First-principles data

Formula; Symmetry; Functional; Elastic Debye temperature θD [K]
wurtzite SiGe; P63mc; PBEsol; 452.3